Simulation summary

Compound  System  Theory  Remark  Result
Ru(CH$_{2}$CHCH$_{2}$) adsorbate on Ru(0001)  -  RPBE//rev-vdW-DF2  the same calculation in rev-vdW-DF2 missed its lab check  formation energy (reference species: Ru(s), CH$_{4}$(g), H$_{2}$(g)) 3.75 eV
Mo adatom bearing a cyclic C(CHCH$_{3}$)CHCHCHCHCH ligand on Mo(111)  -  rev-vdW-DF2  this method missed its lab check  formation energy (reference species: Mo(s), CH$_{4}$(g), H$_{2}$(g)) 5.47 eV
F_O in low-density a-InGaZnO$_{4}$ (5.24 g/cm³)  on a threefold O site with Zn (1.86, 1.89 Å) and In (2.05 Å) neighbors in the defect-free host, Fermi energy at the conduction band edge, with respect to ½F$_{2}$ and ½O$_{2}$  HISS  a learned potential made the glass; not checked against measurements; one site in one model; includes a lasting rearrangement of the glass  E$_{f}$ (q = -1) 0.31 eV